Formula; Space group; System; Theory; Remark; Result
a-SiCN:H with 39 at.% H (modeled as Si36N22C28H54); -; reaction Si-CH3 + NH3 → Si-NH2 + CH4 of one molecule with one Si-CH3 bond, at the bond with the lowest transition state found; r2SCAN+rVV10; "barely checked against measurements; the glass is a bond-switching model; probably about 0.2 eV too low, to judge by coupled cluster on molecules"; activation barrier (from the molecule's lowest state beside the bond) 1.81 eV
gaseous ICN; -; name: cyanogen iodide; ωB97M-V without VV10//ωB97X-D3(BJ); not checked against measurements; mean static electronic polarizability 7.16 Å³
electron-impact cracking of BOCl2 gas to BCl2⁺ + O + 2e⁻; -; -; B2GP-PLYP-D3(BJ)//ωB97X-D3(BJ); not checked against measurements; thermochemical threshold energy at 0 K 13.00 eV
clean (0001) surface of ruthenium; -; "band of the Ru-C stretch of CH bonded to two C and Ru (mixed with the Ru-N stretch of NH bonded to C and Ru; the lower in wavenumber of 2 such; one mode per cell) at the reacting site after the step aniline → NHPh* + H* (aniline dissociates at a bond to H), 1.0 nm² cell"; PBEsol; "not checked against measurements; the product may have lower forms"; infrared intensity (per cell, field normal to the surface) 3.5 km/mol
a-InGaZnO4 at a low density of 5.24 g/cm³; -; "O atom (bonded to 2 In, 1 Ga and 1 Zn; 3.90 Å from the defect) at interstitial H (charge -1; as a hydroxyl; nearest metals Ga at 2.3 Å, Zn at 2.6 Å, Ga at 2.7 Å, Ga at 3.0 Å and In at 3.6 Å)"; LAK on r2SCAN geometries; "such values missed their lab check; a learned potential made the glass; metals trap two of the electrons, and in HSE06 such forms are almost never as stable as charge +1"; quadrupole coupling C_Q of ¹⁷O -2.92 MHz
monoclinic HfO2; P21/c; As on Hf's site; DD-RSH-CAM; this method missed its lab check; "transition level above valence band (+1/-1) 3.06 eV; transition level below conduction band (+1/-1) 3.72 eV"
clean (0001) facet of α-phase Al2O3; -; ordered monolayer of the amine C8H19N (R-NH2 → RNH2*, R = octyl), 3.41 molecules per nm², 2 per cell; rev-vdW-DF2; "this kind of calculation missed its lab check; such tilts were far too large"; mean tilt of the tails from the surface normal 52.5 degrees
an isolated pair of neutral He and As atoms; -; lowest electronic state found, head-on collision, by centre-of-mass energy; scalar-relativistic LDA; not checked against measurements; "distance of closest approach (at 1 eV) 1.918 Å; distance of closest approach (at 3 eV) 1.357 Å; distance of closest approach (at 10 eV) 1.048 Å; distance of closest approach (at 30 eV) 0.820 Å; distance of closest approach (at 100 eV) 0.586 Å; distance of closest approach (at 300 eV) 0.3875 Å"
wurtzite AlN; -; C-on-Al substitution (C_Al), charge -2, spin 1/2, about Cs symmetry, nucleus: C with 2 N at 1.53 Å and 2 Al at 2.13 Å, part of the defect and with the most spin; r2SCAN on HSE06 geometries; this charge is never the stable one; net spin on the atom (in its Voronoi cell) 0.695 electrons
amorphous In-Zn oxide (In:Zn = 1:5); -; "In atom (neighbours O at 2.09, 2.10, 2.13, 2.15 and 2.32 Å; nearest metal Zn at 2.90 Å; 4.39 Å from the defect) at interstitial H (charge 0; as H on metal; nearest metals Zn at 1.7 Å, Zn at 2.2 Å, Zn at 2.6 Å, In at 2.6 Å and Zn at 2.6 Å)"; LAK on r2SCAN geometries; "a learned potential made the glass; the isotropic part lacks core polarization; this form is never the stable one in HSE06"; "isotropic ¹¹⁵In hyperfine coupling 55.4 MHz; principal ¹¹⁵In hyperfine value (smallest in size) 50.8 MHz; principal ¹¹⁵In hyperfine value (middle in size) 51.1 MHz; principal ¹¹⁵In hyperfine value (largest in size) 64.3 MHz"
NiSi; #62; Sn dissolved, rich limits set by the pure elements or spontaneous vacancies, ignoring other compounds; optB86b-vdW on r2SCAN geometries; "the same calculation in r2SCAN missed its lab check; this route is in doubt"; "equilibrium activation energy of diffusion by Si vacancies, from its most stable site (Ni-rich) 1.93 eV; equilibrium activation energy of diffusion by Si vacancies, from its most stable site (Si-rich) 2.91 eV"
3C-SiC; F-43m; interstitial Cl; r2SCAN; -; "distance from the Cl atom to its nearest neighbour, C (charge +1) 1.67 Å; distance from the Cl atom to its nearest neighbour, C (charge 0) 1.68 Å"